{"formula": "bare Cu(100)", "case": "Cl atom (bonded to Si, and to Cu of the surface) of intact adsorbed SiMe3Cl, coverage 0.99 per nm²", "xc": "r²SCAN+rVV10", "Cl-Si bond distance [Å]": 2.12, "Cl–Cu bond length to the surface [Å]": 2.55, "height along the surface normal, measured from the adsorbate-free slab's topmost heavy atom [Å]": 2.6}